| Compound | Space group | Method | Net magnetic moment [μB/atom] |
|---|---|---|---|
| MgHf2N3 | P-3m1 | DFT (r2SCAN) | 0.0 |
| cubic perovskite rubidium calcium hydride | - | r²SCAN+rVV10 | 0.0 |